NaCuHgSiS$_{4}$ in I$\bar{4}$ / r²SCAN / directionally averaged hole effective mass (harmonic mean) 1.734 m_e